{"formula": "gaseous CuC5F6HN2 in the saturated vapor over solid Cu3(C5HF6N2)3 (C5HF6N2 has SMILES FC(F)(F)c1cc(C(F)(F)F)[n-]n1)", "case": "molecular crystal, space group P-1, 2 formula units per primitive cell", "xc": "r2SCAN-D4//rev-vdW-DF2", "remark": "the same calculation in rev-vdW-DF2 missed its lab check on differences between like compounds; melting and decomposition are ignored; this method overstates metal-organics' vapor pressures, on average over tenfold; a very soft mode may overstate the entropy and pressure", "mole fraction in the saturated vapor at a total pressure of 1 Torr": 4e-20}
{"formula": "amorphous oxide of Ga and Zn in the atomic ratio 5:1", "case": "O atom (bonded to 3 Ga at 1.81 to 1.88 Å) (the higher in coupling of 2 such), defect-free, quenched sample 5", "xc": "r²SCAN", "remark": "such values missed their lab check; a learned potential made the glass", "¹⁷O NMR quadrupolar coupling parameter C_Q [MHz]": 5.05, "asymmetry parameter η of the electric field gradient tensor": 0.45}